Q: What does HSE06 hybrid DFT give for C on O's site next to Zr on Hf's site in HfO2 (Pca21) (charge -1, spin 1/2, on the O site with 4 Hf at a mean 2.18 Å, about C1 symmetry, nucleus: O with 3 Hf at 2.02 to 2.16 Å, 2.84 Å from the atom with the most spin) (remark: this charge is never the stable one; the electron may be partly the host's own)?
A: The smallest-magnitude principal value of the ¹⁷O hyperfine tensor is -3.63 MHz, the ¹⁷O principal hyperfine coupling constant (middle by magnitude) is -3.75 MHz, the principal component of A(¹⁷O) with the largest absolute value is -11.9 MHz and the core-polarization contribution to the ¹⁷O isotropic hyperfine coupling constant is 2.04 MHz.

Task: estimate the transition-state theory on PBEsol with r2SCAN+rVV10's prefactor result for one adsorbed S atom on an Au(111) substrate (remark: the same calculation in r2SCAN+rVV10 missed its lab check on barriers).
Answer: Γ<sub>hop</sub> per path in the easiest direction at 25 °C 46000 s⁻¹, Γ<sub>hop</sub> per path in the easiest direction at 100 °C 1.9e+06 s⁻¹, Γ<sub>hop</sub> per path in the easiest direction at 250 °C 1.4e+08 s⁻¹ and Γ<sub>hop</sub> per path in the easiest direction at 400 °C 1.5e+09 s⁻¹

Task: estimate the rev-vdW-DF2//r2SCAN+rVV10 result for the reaction O-H* + Zr(NMe2)4 → O-Zr(NMe2)3* + HNMe2 (first ligand exchange) on hydroxylated (001) surface of anatase TiO<sub>2</sub>, bearing 4.7 terminal OH groups per square nanometre (cell cross-section 1.28 nm² parallel to the surface) (remark: not checked against measurements; other bonds change too).
Answer: net reaction energy including product desorption, from separated reactants to separated products -2.47 eV, reaction energy from separated reactants to adsorbed products, before desorption -3.38 eV and E<sub>des</sub> of the gaseous product 0.91 eV

Task: estimate the r2SCAN+rVV10 result for the reaction CH3(g) + H* → CH4(g) (abstraction by a radical) at a surface C atom on H/diamond(110) (cell cross-section 1.07 nm² parallel to the surface) (remark: not checked against measurements).
Answer: adsorption energy prior to reaction, negative for binding -0.14 eV, net reaction energy including product desorption, from separated reactants to separated products -0.49 eV, reaction energy from separated reactants to adsorbed products, before desorption -0.65 eV and E<sub>des</sub> of the gaseous product 0.16 eV

Q: What does RPBE//rev-vdW-DF2 give for the dissociation of cyclo[C(CH<sub>3</sub>)(SiH)CHCHCHCH]* into cyclo[C(CH<sub>3</sub>)(Si)CHCHCHCH]* and H* on Sc/Si-terminated ScSi(010) (c < a < b setting)?
A: The activation energy (E<sub>a</sub>) relative to the adsorbed reactant state is 0.45 eV.

Task: estimate the r2SCAN meta-GGA result for an In atom (bonded to 4 O and 1 H; to 5 O without the defect; 1.90 Å from the defect) at an O vacancy with one H 4.2 Å away (charge -1; as H on metal; the missing O was bonded to 2 In and 2 Zn; the metals nearest to the vacant site are In at 1.6 Å, Zn at 2.0 Å, Zn at 2.5 Å, In at 3.1 Å and Zn at 3.3 Å) in amorphous In-Zn-O with In:Zn = 1:2 (remark: such values missed their lab check, which had only other elements; a learned potential made the glass; it may ionize in a larger cell; metals trap two of the electrons, and in HSE06 such forms are almost never as stable as charge +1).
Answer: ¹¹⁵In NQCC (C_Q) -160 MHz and asymmetry η<sub>Q</sub> of the quadrupole coupling tensor 0.73

Task: estimate the ωB97M-V/SMD//B3LYP-D4 result for the aqueous cleavage of the Sn-O bond of Sn(OH)3-OSn(OH)2CH3 (a cluster model of a tin-oxo resist) by F⁻ (3 further explicit waters, etchant at 1 mol/L, a path on which the metal first binds the new group) (remark: this method missed its lab check; the change with temperature is unreliable; the metal has fewer neighbors than in many solids, so may react far more easily than its film; the metal may hold too few waters; ωB97M-V's barriers on metals are below measured ones; forms with a further bridge, which can be much lower, were left out).
Answer: effective activation Gibbs energy at 80 °C (maximum rise above the lowest preceding minimum, reactants included) 41.0 kJ mol⁻¹ and log10 k (Eyring, per bond, k in s⁻¹, 80 °C, 1 M etchant) 6.8

Q: What does r2SCAN+rVV10 give for the band of the bend of OH bonded to Si (one mode per cell) at the reacting site before the step Mg-O-H* + Hf(NMe2)4 → Mg-O-Hf(NMe2)3* + HNMe2 (earlier: MgCp2 binds at O-H and loses Cp as CpH, then H2O replaces the grafted group's Cp with OH, releasing CpH) on α-cristobalite SiO2(101) with 4.9 single silanols per nm² (1.6 nm² cell) (remark: such values missed their lab check in r2SCAN+rVV10; other bonds also changed, which the equation doesn't show)?
A: The harmonic frequency is 1049 cm-1.

Q: What does RPBE//rev-vdW-DF2 give for the reaction Ru(CH2CHCHCH2)(PhEt)* → Ru(CH2CHCCH2)(PhEt)* + H* on Ru(10-15) precovered with 5.9 O per nm² (1.69 nm² cell, PhEt: ethylbenzene) (remark: the layer rearranges into a higher form than its reference, and a lower one may exist; the search may have missed a lower arrangement of the layer; it binds differently on the clean surface)?
A: The transition-state destabilisation relative to the clean surface, both energies referenced to the gas (positive = less stable) is 2.11 eV.

Q: What does optB86b-vdW on r2SCAN geometries give for the Sc<sub>Si</sub> defect in Ni<sub>3</sub>Si (#221) (element-rich limits at μ<sub>i</sub> = μ<sub>i</sub>(pure element) or where a vacancy formation energy reaches zero, other compounds neglected) (remark: not checked against measurements)?
A: The dissolution energy of Sc from bulk Sc (Ni-rich) is -1.39 eV and the dissolution energy of Sc from bulk Sc (Si-rich) is 0.41 eV.

Q: What does rev-vdW-DF2 give for θ-phase CuAl<sub>2</sub>(101) slab with Al/Cu-terminated face carrying an adlayer of Si atoms (1.41 nm² of surface per periodic cell) (remark: not checked against measurements; the surface itself rearranges; lies above a mixture of thinner and denser layers in rev-vdW-DF2)?
A: The average formation energy per adsorbed species at 6.4 per square nanometre, relative to SiH<sub>4</sub> and H<sub>2</sub> in the gas phase is -0.18 eV and the average formation energy per adsorbed species at 8.5 per square nanometre, relative to SiH<sub>4</sub> and H<sub>2</sub> in the gas phase is -0.07 eV.

Task: estimate the rev-vdW-DF2 result for CH<sub>3</sub>NC* → CH<sub>2</sub>NC* + H* on Al/Ru-terminated RuAl(110) (remark: this method missed its lab check).
Answer: activation energy (E<sub>a</sub>) relative to the adsorbed reactant state 0.94 eV